Computed values

With DFT-PBEsol, we obtain for a (110) film of Al (about 10 Å thick, with Ni for the outermost Al) a computed band gap of 0.0 eV.

With HSE06@PBE, we obtain for the (010) surface of GaAl4As5 (space group Cm) (4.0 Å film) a computed band gap of 2.6 eV.